Simulation summary

## Ta4NiCo (I422)
HSE results
average DOS within approximately ±0.2 eV of the Fermi level: 0.723 states/eV per atom

## In2Al3As5 (I-4m2), at 4 GPa
HSE results
calculated Eg^dir: 1.982 eV

## Ni5PtCo2 (I4/mmm)
vdW-DF-cx results
magnetic moment: 0.89 Bohr magnetons per atom

## TiSiC2 (R3m)
WC results
cell volume per atom: 11.6 Å³/atom

## Be4CdZn3S8 (P3m1)
GGA-PBEsol results
hole effective mass mh* harmonically averaged over directions: 0.736 mₑ
polycrystalline shear modulus in the Voigt-Reuss-Hill approximation: 39.95 GPa
Young's modulus E in the Hill approximation: 103.0 GPa
elastic stiffness c11: 129.8 GPa
elastic stiffness c12: 53.84 GPa

## Ca8CdPd3 (P422)
GGA-PBEsol results
elastic stiffness c33: 60.33 GPa
elastic stiffness c44: 12.93 GPa
ν_VRH: 0.307
polycrystalline longitudinal sound velocity: 4.000 km/s
transverse wave speed cT in a polycrystalline solid: 2.111 km/s
Debye temperature ΘD from the average sound velocity: 232.2 K

## LuInNb2O8 (Cm)
r²SCAN results
cell volume per atom: 14.5 Å³/atom

## Co2Pt2CuAl (P4mm)
GGA-PBEsol results
elastic stiffness c13: 184.3 GPa
elastic stiffness c33: 221.4 GPa
elastic stiffness c44: 138.9 GPa
largest on-site spin moment: 1.922 μ_B
ν_VRH: 0.313
polycrystalline longitudinal sound velocity: 4.998 km/s

## LiNbO3-type ZnGeO3 (R3c)
MACE-MPA-0 (machine-learned potential) results
cell volume per atom: 9.9 Å³/atom

## PtTe5 (P2/m)
HSEsol results
average DOS within approximately ±0.2 eV of the Fermi level: 0.125 states/eV per atom
polycrystalline shear modulus in the Voigt-Reuss-Hill approximation: 27.60 GPa
Young's modulus E in the Hill approximation: 68.48 GPa
ν_VRH: 0.241
polycrystalline longitudinal sound velocity: 3.157 km/s
transverse wave speed cT in a polycrystalline solid: 1.845 km/s

## Cd4HgS4Se (R3m)
r2SCAN0+SOC results
calculated VBM–CBM gap: 2.16 eV

## LaZrPd2Ge2 (P-3m1)
SevenNet-0 (machine-learned potential) results
heat of formation: -0.92 eV per atom